Simulation summary

At the RPBE level, the (111) face of LuPtPb (F-43m) shows a ΔE_C (RPBE) of 3.48 eV, an adsorption energy of CH3 calculated with the RPBE functional of 0.45 eV and a RPBE adsorption energy difference ΔE_C − ΔE_CH3 of 3.03 eV.

According to RPBE, the (100) face of FeRu2OsGeSi3 (P21) has a ΔE_C (RPBE) of 2.99 eV.

According to RPBE, the (10-11) face of TaMo5Te8 (P31) (slab: large) has a ΔE_C (RPBE) of 1.10 eV, a ΔE_O (RPBE) of -0.76 eV and a RPBE adsorption energy of C relative to that of O of 1.86 eV.

At the RPBE level, the (110) surface of FeAl (P4/mmm) shows a ΔE_C (RPBE) of 2.04 eV, a ΔE_O (RPBE) of -0.64 eV and a RPBE adsorption energy of C relative to that of O of 2.69 eV.

At the RPBE level, the (001) face of BaRu2Ga5 (C2/m) (slab: large) shows a ΔE_C (RPBE) of 2.92 eV, a ΔE_O (RPBE) of 0.19 eV and a RPBE adsorption energy of C relative to that of O of 2.73 eV.

According to RPBE, the (101) face of L10 CoPt (slab: large) has a ΔE_C (RPBE) of 2.38 eV, an adsorption energy of CH3 calculated with the RPBE functional of 0.86 eV and a RPBE adsorption energy difference ΔE_C − ΔE_CH3 of 1.53 eV.

At the RPBE level, the (112) face of ThNiRhGa2 (P4/nmm) shows a ΔE_C (RPBE) of 2.75 eV.

According to RPBE, the (0001) face of Co4SbTe7 (P3m1) has a ΔE_C (RPBE) of 3.86 eV, an adsorption energy of CH3 calculated with the RPBE functional of 0.89 eV and a RPBE adsorption energy difference ΔE_C − ΔE_CH3 of 2.96 eV.

At the RPBE level, the (112) face of TaGa2Al (I-4m2) shows a ΔE_C (RPBE) of 2.35 eV.

According to RPBE, the (111) face of CeCu4Cd (F-43m) has a ΔE_C (RPBE) of 2.61 eV.

According to RPBE, the (11-20) face of ZnHfN2 (P3m1) has a ΔE_C (RPBE) of 2.65 eV.

According to RPBE, the (001) face of ReMnB4 (Pmma) has a ΔE_C (RPBE) of 1.56 eV, a ΔE_O (RPBE) of -0.33 eV and a RPBE adsorption energy of C relative to that of O of 1.89 eV.

According to RPBE, the (111) face of PdGaSn (F-43m) (slab: large) has a ΔE_C (RPBE) of 4.27 eV, an adsorption energy of CH3 calculated with the RPBE functional of 0.61 eV and a RPBE adsorption energy difference ΔE_C − ΔE_CH3 of 3.66 eV.

At the RPBE level, the (130) face of BaAc2O4 (Cmcm) shows a ΔE_C (RPBE) of 4.54 eV.

According to RPBE, the (10-10) face of MgIrB (P6222) has a ΔE_C (RPBE) of 2.02 eV.

According to RPBE, the (001) face of Mn3N (Pmma) (slab: large) (remark: relaxed again to a c axis 7% shorter than its try's) has a ΔE_C (RPBE) of 1.38 eV, a ΔE_O (RPBE) of -0.38 eV and a RPBE adsorption energy of C relative to that of O of 1.76 eV.